{"formula": "AlKF2Cl2", "sg": "P4/mmm", "xc": "PBEsol", "C13 [GPa]": 26.47, "C33 [GPa]": 88.70, "C44 [GPa]": 26.59, "VRH Poisson's ratio": 0.243, "longitudinal wave velocity of the polycrystalline aggregate [km s⁻¹]": 6.187, "transverse elastic wave velocity in the polycrystal [km s⁻¹]": 3.606}
{"formula": "Mg3CdO4", "sg": "Cmmm", "xc": "LDA", "calculated Eg^dir [eV]": 2.736}
{"formula": "Bi4Se3STe2", "sg": "Pm", "xc": "HSE06+D3(BJ)", "E_form [eV per atom]": -0.34}
{"formula": "CuTi", "sg": "Pmmm", "case": "on the lattice of TiIr", "xc": "r2SCAN", "mean distance to the closest neighbouring atom [Å]": 2.695, "Cu-site bond length averaged over the 13 nearest neighbours [Å]": 2.828}
{"formula": "zirconium molybdate", "sg": "C2/c", "case": "-0.75% uniaxial strain along [001]", "xc": "r2SCAN", "remark": "without LO-TO splitting", "highest Γ-point phonon frequency [cm^-1]": 1025}
{"formula": "AlScLi2O4", "sg": "I-42m", "xc": "PET-OMAD-S (machine-learned potential)", "K0 [GPa]": 91}
{"formula": "zinc-blende boron arsenide", "measured": "band gap = 1.82 eV (zincblende)", "xc": "PBEsol", "calculated bandgap [eV]": 1.08}
{"formula": "Zn3Mg2O5", "sg": "R3m", "xc": "MACE-MPA-0 (machine-learned potential)", "volume per atom [Å^3/atom]": 12.3}